| crystal | symmetry | functional | intrinsic resistivity at 300 K [micro-ohm cm] |
|---|---|---|---|
| Ni$_{2}$Al$_{2}$Ge | P-3m1 | DFT-r2SCAN | 8.1 |